Simulation summary

Calculations on SnGe₃Se₃Te (Amm2) with PBEsol (remark: without LO-TO splitting) yield a top zone-centre optical mode of 186 cm^-1.
Calculations on C22H8NiO6S12 (P21/c) (at 3 GPa) with rVV10 (remark: doubtful: the cell isn't fully relaxed; without LO-TO splitting) yield a top zone-centre optical mode of 3171 cm^-1.
With HSE06, we obtain for NbIr₂Ge₂ (I4/mmm) (remark: without LO-TO splitting) a top zone-centre optical mode of 370 cm^-1.
With HSE06, we obtain for HgCaSr₄ (P4/mmm) (remark: without LO-TO splitting) a top zone-centre optical mode of 124 cm^-1.
With PBEsol, we obtain for Al₃Sr₃Si₂SbO₁₄ (P321) (remark: without LO-TO splitting) a top zone-centre optical mode of 977 cm^-1.
With PET-MAD-S 1.6 (machine-learned potential), we obtain for ZnSn₂PbSe₄ (P4mm) (remark: without LO-TO splitting) a top zone-centre optical mode of 184 cm^-1.
Calculations on ordered AlAs₀.₂₅Sb₀.₇₅ (I4̄2m) with vdW-DF-C09 (remark: without LO-TO splitting) yield a top zone-centre optical mode of 350 cm^-1.
Calculations on ordered Hg₀.₅Mg₀.₅S (R3m) with vdW-DF (remark: without LO-TO splitting) yield a top zone-centre optical mode of 318 cm^-1.
Calculations on IrLu₅LaSe₂ (Amm2) with PET-MAD-S 1.6 (machine-learned potential) (remark: doubtful: it relaxed to a cell whose proportions differ from the given one's by over 8%; without LO-TO splitting) yield a top zone-centre optical mode of 156 cm^-1.
With CHGNet 0.3.0 (machine-learned potential), we obtain for VNiO₄ (Imma) (remark: without LO-TO splitting) a top zone-centre optical mode of 701 cm^-1.
With HSE06, we obtain for Ti₂CaBaO₆ (Pmm2) (at the lattice parameters of BaSrTi₂O₆) (remark: without LO-TO splitting) a top zone-centre optical mode of 817 cm^-1.
With MACE-MPA-0 (machine-learned potential), we obtain for Al₅Rh₃Pt₂ (P4/mmm) (remark: without LO-TO splitting) a top zone-centre optical mode of 335 cm^-1.